DFT results

formula	space group	functional	remark	highest-frequency Γ mode without LO–TO splitting [1/cm]
Bi₄Ga₄HgSe	R3m	PET-MAD-S 1.6 (machine-learned potential)	without LO-TO splitting	231
SnSSe	P6₃mc	HSE06+D3(BJ)	without LO-TO splitting	343
CuPdPO	P4/nmm	GGA-PBEsol	without LO-TO splitting	501
TlScGeF₆	P312	GGA-PBEsol	without LO-TO splitting	467